At the revTPSS level, the (11-20) surface of In2Ga2AlSb5 (R3m) (9.0 Å film) shows a valence band maximum below the vacuum level of 4.66 eV.
At the PBE+D3(BJ) level, As substituting for Te (next to 3 Ta) in TaW3S6Te2 (P3m1) (1/6 substitution) shows a DOS near EF (about ±0.4 eV) of 0.244 states/eV per atom.
According to DFT-PBEsol, a neutral In vacancy defect (site 3 of 5) in In5AlN6 (P3m1) (36-atom cell, μi = μi(pure element)) has a defect formation enthalpy ΔHf of 6.32 eV.
According to DFT-PBE, a (100) surface slab of ordered NiGe0.5Si0.5 (approx. thickness 9 Å, V instead of the outermost Ge) has a work function of 3.89 eV.